Ga3IrSe3 (Pmn21)
functional: r2SCAN+rVV10
magnetization M: 0.00 μ_B/atom